According to rev-vdW-DF2, the band of the Si-O stretch of OH bonded to Si (mixed with the bend of OH bonded to Si; motion of the slab's own bonds; the lower in wavenumber of 2 such; 2 modes per cell) at the reacting site after the step O-H* + MoOCl4 → O-MoOCl3* + HCl on low-cristobalite SiO$_{2}$(101) (single-silanol coverage: 4.9 nm⁻²) (1.6 nm² surface cell) (remark: such values missed their lab check in r2SCAN+rVV10; the product may have lower forms; less sure, as it couples to atoms that were held) has a harmonic wavenumber (intensity-weighted mean) of 863 cm-1.